Calculated properties

When InTa4S8 [P63/mmc] is calculated with HSE, the computed E<sub>gap</sub> is 0.00 eV. When Rb<sub>3</sub>U<sub>2</sub>NpO<sub>9</sub> [P-3m1, no. 164] is calculated with r²SCAN, the computed E<sub>gap</sub> is 0.89 eV.